Simulation summary

At the revM11 level, Y3ScO6 (No. 146) (+1.6% axial strain in the [0001] direction) shows a theoretical Eg of 11.7 eV.